Simulation summary

Na2Cr2SiSe6 (#12) | DFT-r2SCAN | mean Bader effective charge QB of Na 0.86 e | mean Bader effective charge QB of Cr 1.27 e | mean Bader effective charge QB of Si 1.82 e | mean Bader effective charge QB of Se -1.01 e
MnPt6Ge (#123) | DFT-r2SCAN | mean Bader effective charge QB of Mn 1.13 e | mean Bader effective charge QB of Pt -0.32 e | mean Bader effective charge QB of Ge 0.79 e
YBi2SbO8 (#65) | DFT-r2SCAN | mean Bader effective charge QB of Y 2.30 e | mean Bader effective charge QB of Bi 2.28 e | mean Bader effective charge QB of Sb 3.04 e | mean Bader effective charge QB of O -1.24 e
CsBi2S4 (P-1) | r2SCAN+rVV10 | mean Bader effective charge QB of Cs 0.81 e | mean Bader effective charge QB of Bi 1.35 e | mean Bader effective charge QB of S -0.88 e